Simulation summary

At the self-consistent phonons (a learned potential corrected by PBEsol, on DFT's structure as the potential relaxed it when warm) level, double perovskite Ba2CaTeO6 (temperature: 1200) shows a lowest static frequency in the superlattice at 1200 K by SCPH in a potential corrected to PBEsol of 52 cm⁻¹, a static frequency of the softest mode that doubles the cell at 1200 K by SCPH in a potential corrected to PBEsol of 71 cm⁻¹, a static frequency of the lowest optical mode at Γ at 1200 K by SCPH in a potential corrected to PBEsol of 68 cm⁻¹, an anharmonicity σ at 1200 K by SCPH as relaxed by a learned potential corrected to PBEsol of 0.40, a volume at 1200 K by SCPH in a potential corrected to PBEsol of 15.31 Å³ per atom and a vibrational free energy at 1200 K by SCPH in a potential corrected to PBEsol of -389.2 meV per atom. At the r²SCAN with independent particles and HSE06's gap, at long wavelengths level, antifluorite K2Se (space group Fm-3m) shows a long-wave birefringence by independent particles of 0.000 and a long-wave refractive index by independent particles of 1.80.